Simulation summary

formula & symmetry & theory & result \\
\hline
V2AlC & R-3m & PBEsol & atomic volume 12 Å³/atom \\
Al1 La2 Lu1 O6 & Pm & WC & theoretical E$_{g}$^dir 3.624 eV \\